{"compound": "bulk diffusion of Ti in Cu", "method": "r2SCAN meta-GGA", "remark": "this method missed its lab check", "Em of the substitutional Ti–Cu vacancy pair [eV]": 0.74}